Computed values

Crystal & Case & Functional & Remark & Forward activation barrier from the adsorbed reactant [eV] & E$_{a}$,app (from the gas-phase reactant) [eV] \\
\hline
reaction Ru(C6H6)(chd)* → Ru(cyclo[CCHCHCHCHCH])(chd)* + H* on Ru(0001) precovered with 7.5 NH per nm² & 1.59 nm² cell, chd: 1,3-cyclohexadiene & optB88-vdW//rev-vdW-DF2 & the same calculation in rev-vdW-DF2 missed its lab check on clean surfaces' barriers & 1.03 & -0.02 \\